Computed values

Formula & Space group & System & Method & Work function [eV] \\
\hline
BaSrF$_{2}$ & R$\bar{3}$m & (11$\bar{2}$0)-oriented surface, 6.6 Å thick film & r²SCAN+SOC & 2.1 \\
Ta$_{2}$MoGe$_{2}$Si$_{4}$ & C2 & (001)-oriented surface, 19.8 Å thick film & vdW-DF-cx & 4.1 \\
CaPdBi & - & (110) film, around 7 Å in thickness & WC & 3.6 \\
ZrIrP & Pnma & (100)-oriented surface, 6.5 Å thick film & optB88-vdW & 4.3 \\
Ir3Co4 & R3m & (11-20) surface, 3.9 Å film & DFT-PBEsol & 4.7 \\
BaPdSn & P2$_{1}$3 & (001)-oriented surface, 10.6 Å thick film & DFT-PBEsol & 3.3 \\
TiAuAl & I4mm & (110) surface, 8.3 Å film & DFT-HSE06 & 4.4 \\
Sc$_{6}$As$_{2}$S & C2/m & (110)-oriented surface, 7.0 Å thick film & DFT-PBEsol & 3.4 \\
YSc$_{5}$S$_{6}$ & C2/m & (010)-oriented surface, 16.5 Å thick film & DFT (LDA) & 3.4 \\
HfSb$_{2}$ & I4/mcm & (101)-oriented surface, 4.5 Å thick film & DFT-r2SCAN & 4.6 \\
MoPt$_{2}$Si$_{2}$Ge & - & (010) film, approximately 9 Å thick, indexed in the ordered unit cell, with Ni on the outermost Si sites & DFT-r2SCAN & 4.7 \\
CoCuIn$_{3}$ & P3m1 & (11$\bar{2}$0)-oriented surface, 4.4 Å thick film & DFT-r2SCAN & 4.2 \\
YTi$_{2}$Co$_{3}$ & P4/mmm & (110)-oriented surface, 4.2 Å thick film & DFT-HSE06 & 3.4 \\
Sc$_{5}$HfZn$_{6}$ & - & (010) film, around 14 Å thick, {110} surface in the parent cubic setting, substitutional Y on the outermost Sc sites & HSEsol & 3.3 \\
Ca$_{4}$Zn$_{3}$Sn & R$\bar{3}$m & (10$\bar{1}$0)-oriented surface, 6.0 Å thick film & DFT-r2SCAN & 2.9 \\
Ni$_{2}$B & Pnma & (010)-oriented surface, 9.6 Å thick film & optB86b-vdW & 5.1 \\
MgZn2O3 & - & (10-10) film, about 10 Å thick ({211} on the underlying cubic axes), with Cu for the outermost Zn & DFT-PBEsol & 5.8 \\
Ta$_{4}$NbC$_{5}$ & - & (001) film, about 9 Å thick, with vanadium in place of the outermost tantalum & HISS & 4.1 \\
Pt3Sb2 & Ibam & (110) surface, 11.1 Å film & rev-vdW-DF2 & 4.7 \\
Heusler ZrPd$_{2}$In & - & (110)-oriented surface, 6.9 Å thick film & DFT (LDA) & 4.0 \\
Nb$_{2}$Ru & - & (001) film, about 10 Å thick, with vanadium in place of the outermost niobium & DFT (LDA) & 4.0 \\
Ca$_{3}$Mg$_{2}$In$_{2}$ & - & (001) film, approximately 10 Å thick, indexed in the ordered unit cell, with Li on the outermost Ca sites & DFT-PBEsol & 3.4 \\
NbIr & - & (101) film, about 9 Å thick, with tantalum in place of the outermost niobium & DFT-HSE06 & 4.8 \\
YbNiGa & Pnma & (001) surface, 14.7 Å film & SOGGA & 2.6 \\